{"formula": "Ni", "sg": "Fm-3m", "case": "ferromagnetic", "xc": "RPBE", "magnetic moment [Bohr magnetons per atom]": 0.7, "experiment": "saturation moment per atom = 0.6 μB (bulk)"}